Calculated properties

The (013) surface of Ho2WO6 in P2/c was studied in r²SCAN, where its surface energy equals 1.00 J/m².
Within r²SCAN, BiTiNbO6 in Pna21 is found to have a magnetic moment of 0.00 μB per atom.
Within r²SCAN, Ca3Ga2Si2 in #71 is found to have a bulk modulus of 55 GPa.
Bi3InO16Ta4 in #1 was studied in HSE, where its formation energy equals -2.27 eV per atom.
Within r2SCAN+rVV10, the (010) face of AsBeGeP in #9 is found to have an ionization energy of 5.41 eV.
AsBaKO4 in #62 was studied in HSE, where its calculated least direct gap equals 6.03 eV and its calculated band gap with spin-orbit coupling equals 6.03 eV.
Ba2CdO3 in #15 was studied in HSE, where its calculated least direct gap equals 3.46 eV and its calculated band gap with spin-orbit coupling equals 3.45 eV.
La2O in #166 was studied in r²SCAN, where its bulk modulus equals 50 GPa.
CdY2 in #139 was studied in r²SCAN, where its shear modulus equals 29 GPa and its Young's modulus equals 74 GPa.
Within r2SCAN+rVV10, Al2Hf3 in #136 is found to have a magnetic moment of 0.00 μB per atom.
The (001) face of Cu3Se2 in #113 was studied in r²SCAN, where its work function equals 5.16 eV.
Within r2SCAN+rVV10, the (101) face of Ge2NbTh in #62 is found to have a work function of 3.55 eV.
Cu2CdSnTe3Se in Cm was studied in r²SCAN, where its volume equals 28.7 Å³ per atom.
Measurements on BN (phase not stated) find a density of 2.25 g/cm³ (300 K). Measurements on BN (zincblende, F-43m) find a cohesive energy of 6.8 eV per atom. Within r2SCAN+rVV10, BN in #42 is found to have a density of 2.31 g/cm³, an energy above competing phases of -1246 meV/atom and a cohesive energy of 6.93 eV/atom.
Within G0W0 from r2SCAN, Ga2MgN4Si in #121 is found to have a calculated band gap by G0W0 of 4.63 eV.
Tb4ZnSi3 in Imm2 (no spin) was studied in r²SCAN, where its formation energy equals -0.80 eV per atom.
Within r²SCAN, BiNbTi2 in #131 is found to have a volume of 18.9 Å³ per atom.
Within r²SCAN, the (10-14) face of HfN2Th in #166 is found to have a surface energy of 1.45 J/m².
DyCu2Ga2 in I4/mmm was studied in r²SCAN, where its bulk modulus equals 105 GPa.
Within r²SCAN, the (20-21) surface of TaNi15Si24 in P3m1 (no spin) is found to have a surface energy of 1.61 J/m².
Experimentally, RuSb2 (Pnnm) has a density of 9.063 g/cm³ (loellingite, 298 K). Within r²SCAN, marcasite-type RuSb2 is found to have a density of 8.87 g/cm³, an energy above competing phases of -139 meV/atom and a cohesive energy of 4.08 eV/atom.
GeSe12Si2Zn6 in #121 was studied in r²SCAN, where its volume equals 24.2 Å³ per atom.
Within r²SCAN, O32TaZr15 in #23 is found to have a formation energy of -3.65 eV per atom.
Within the study of doping limits (r2SCAN, against HSE06's band edges), Na3Sr2SbO6 in C2/m is found to have a n-type doping limit below the conduction-band bottom of 1.25 eV and a p-type doping limit above the valence-band top of 1.23 eV.